DFT results

Crystal, Space group, Functional, Remark, ΔE_f [eV per atom]
Ca₄LiSn₂, R3̄m, MS1, doubtful: it includes the strain energy of another functional's geometry, -0.54
Ge₂SSe₂Sn, P3m1, WC, doubtful: it includes the strain energy of another functional's geometry, -0.32
Pd₃Se₄, Fd3̄m, BEEF-vdW, -, -0.23
Fe₂NiSn, P4/mmm, DFT-r2SCAN, -, 0.02
Au₅Ba, P6/mmm, MACE-MPA-0 (machine-learned potential), -, -0.34
BaNbP₂, R3̄m, DFT-PBEsol, -, -0.85
ordered In₀.₈Ga₀.₂P, I4̄, DFT-PBEsol, -, -0.24
Sn4C2AsSe, P-6m2, r2SCAN+rVV10, -, 0.58
P₄Sc₅Se, Immm, DFT (LDA), doubtful: it includes the strain energy of another functional's geometry, -1.69
MoTiSe4, Cmmm, DFT-PBEsol, -, -0.61
TiTaS2Te2, P3m1, MACE-MPA-0 (machine-learned potential), doubtful: it includes the strain energy of another functional's geometry, -0.85
Ba₂Pt₆Si, C2/m, DFT-HSE06, doubtful: it includes the strain energy of another functional's geometry, -0.69